Simulation summary

crystal & symmetry & case & method & phonon frequency below which 50% of the heat is carried [cm^-1] & phonon frequency below which 90% of the heat is carried [cm^-1] \\
\hline
Sr₂PtSnO₆ & P2₁/c & T = 600 K & DFT-r2SCAN & 61 & 400 \\
RbBe2(BO3)F2 & R32 & at 300 K & DFT-r2SCAN & 265 & 577 \\
La₂N₂Se & C2/c & T = 300 K & DFT-r2SCAN & 56 & 171 \\
SrCaCdP₂ & Cmc2₁ & T = 600 K & r²SCAN+rVV10 & 44 & 126 \\
NiPtF₆ & R3̄ & T = 600 K & r²SCAN+U & 61 & 169 \\
SrV₃O₇ & Pnma & T = 300 K & r²SCAN+U & 70 & 490 \\
MgFeCrO₄ & Imma & T = 300 K & r²SCAN+U & 83 & 182 \\
BaCuSi₂P₃ & P2₁/m & T = 600 K & DFT-r2SCAN & 45 & 223 \\
half-Heusler ErPdSb & - & T = 600 K & DFT-r2SCAN & 56 & 117 \\
Fe₃O₂(PO₄)₂ & P2₁/c & T = 600 K & r²SCAN+U & 62 & 278 \\
YCoC & P4₂/mmc & T = 600 K & DFT-r2SCAN & 150 & 291 \\
Ca₃Ga₄O₉ & Cmm2 & T = 600 K & DFT-r2SCAN & 53 & 207 \\
Sr₂BiGaSe₅ & Cmc2₁ & T = 600 K & r²SCAN+rVV10 & 33 & 111 \\
BaCr₄S₇ & P2₁/c & T = 300 K & DFT-r2SCAN & 64 & 196 \\
Cr3BO6 & Pnma & at 300 K & r²SCAN+U & 95 & 198 \\
BaNd2O4 & Pnma & at 300 K & DFT-r2SCAN & 51 & 133 \\
Al₂CTe & I4̄2d & T = 600 K & DFT-r2SCAN & 65 & 216 \\
HgAu₂F₈ & P4/mcc & T = 300 K & DFT-r2SCAN & 27 & 101 \\
TbAsSe & Pnma & T = 300 K & DFT-r2SCAN & 77 & 141 \\
hcp Hf & P6₃/mmc & T = 600 K & DFT-r2SCAN & 93 & 122 \\
beta-ZrNI & - & T = 600 K & r²SCAN+rVV10 & 59 & 145 \\
ZnV₂O₄ & I4₁/a & T = 300 K & r²SCAN+U & 70 & 200 \\
SrZr₃O₄F₆ & Fm3̄m & T = 600 K & DFT-r2SCAN & 75 & 272 \\
HfTi₂Ni₄Sb₄ & I4̄2m & T = 600 K & DFT-r2SCAN & 53 & 122 \\